First-principles data

At the vdW-DF2 level, HfNiGe in Pnma shows a density of states N(E) averaged over approximately E_F ± 0.4 eV of 0.402 states/eV per atom.
At the DFT-PBEsol level, CaYPt4Ga2 in P-6m2 shows a density of states N(E) averaged over approximately E_F ± 0.2 eV of 0.447 states/eV per atom, a G_VRH of 41.93 GPa, a Hill-averaged Young's modulus of 111.0 GPa, an elastic tensor component C11 of 187.4 GPa, an elastic tensor component C12 of 120.6 GPa and an elastic tensor component C13 of 62.71 GPa.